DFT results

Within ωB97M-V/SMD//B3LYP-D4 with no outer waters, the aqueous conversion of [Fe(NH2OH)2(H2O)4]²⁺ (octahedral, quintet, ligand bound by 1 O on N and 1 amine N, protonated at O on N and amine N) to [Fe(NH2OH)2(H2O)4]²⁺ (octahedral, quintet, ligand bound by 2 O on N, protonated at amine N ×2) (ligand, in any protonation state: hydroxylamine) (remark: not checked against measurements) is found to have a standard Gibbs energy change at 25 °C of 15.1 kJ/mol.

A Pd atom occupying a Zr lattice site (Pd_Zr) in monoclinic ZrO2 (charge -1, spin 1/2, about C1 symmetry, nucleus: O with 3 Zr at 2.15 to 2.36 Å and 1 Pd at 2.19 Å, 2.19 Å from the atom with the most spin) was studied in r2SCAN on HSE06 geometries (remark: in a test radical the isotropic part was over 25% off the all-electron value), where its isotropic ¹⁷O hyperfine coupling a equals -12.8 MHz and its axial ¹⁷O hyperfine coupling b (A∥ = a + 2b) equals -2.47 MHz.

A vacancy–Si defect pair (V_Ga–Si_Ga) in zinc blende GaP (charge 0, Cs symmetry, local vibrational mode: the 2nd highest of 4) was studied in PBEsol at r2SCAN's lattice (remark: the ground state's spin is unsure), where its harmonic wavenumber (64-site cell, one k-point) equals 431 cm-1.

A Cu–Ge defect pair (Cu_i–Ge_Si) in low quartz (SiO2) (charge 0, spin 1/2, about C1 symmetry, nucleus: O with 1 Si at 1.61 Å, 1 Cu at 1.93 Å and 1 Ge at 2.09 Å, 1.93 Å from the atom with the most spin) was studied in HSE06 (remark: this charge is never the stable one), where its isotropic ¹⁷O hyperfine coupling a equals -179 MHz, its axial ¹⁷O hyperfine coupling b (A∥ = a + 2b) equals -31.2 MHz, its quadrupole coupling eQVzz/h of ¹⁷O equals -3.06 MHz, its field-gradient asymmetry η equals 0.80, its net spin on the atom (in its Voronoi cell) equals 0.190 electrons and its net s spin on the atom (in its PAW sphere) equals 0.020 electrons.

Within r2SCAN ΔSCF on HSE06 geometries, a Si atom (bonded to 1 F at 1.59 Å, 2 O at 1.60 to 1.61 Å and 1 Si at 2.32 Å; bonded to the added F; 1.3 Å into the amorphous SiO2 from the interface) at a Si dangling bond (backed by two O and one Si) with added F (charge 0; 1.7 Å into the amorphous SiO2 from the interface) in a stack of SiO2-covered Si(110) (remark: atoms' shifts narrowly missed their lab check; one small model of the interface; the frozen core made Si's shifts 12% too large in test molecules; includes this model's interface dipole) is found to have a core-level Si 2p binding-energy shift (relative to the mean line inside the Si without the defect) of 2.82 eV.

Within optB88-vdW//rev-vdW-DF2, NH3(a) → NH2(a) + H(a) on RuAl(110)-Al/Ru (remark: the same calculation in rev-vdW-DF2 missed its lab check) is found to have an activation barrier from the adsorbed reactant of 1.17 eV and an energy of the transition state relative to the gas-phase reactant of 0.12 eV.

Within r2SCAN+rVV10, a free-standing (111) slab of polar orthorhombic (Pca21) Hf0.5Zr0.5O2 with 6 cation layers (polar axis c, Hf and Zr in alternate planes, with 1 × (OH⁻ added on the positive face and H⁺ added on the negative face), doped with 1 Si for Hf per 45 Å² cell, dopants in the outermost cation layer at the polarization's positive face) (remark: not checked against measurements; sensitive to the arrangement of H; the k-mesh can miss a band edge) is found to have an ionisation energy (polarization's positive face) of 6.64 eV, an ionisation energy (polarization's negative face) of 6.29 eV, an electron affinity (polarization's positive face) of 2.28 eV, an electron affinity (polarization's negative face) of 1.92 eV and a calculated band gap (counting any surface states) of 4.36 eV.

A Ti atom occupying a Zn lattice site (Ti_Zn) in cubic ZnSe (N↑ − N↓ equivalent to 1 μB at q = +1 and 2 μB at q = 0) was studied in HISS (remark: such values missed their lab check), where its emission width at 0 K (electron capture at charge +1) equals 0.22 eV and its emission width at 0 K (hole capture at charge 0) equals 0.22 eV.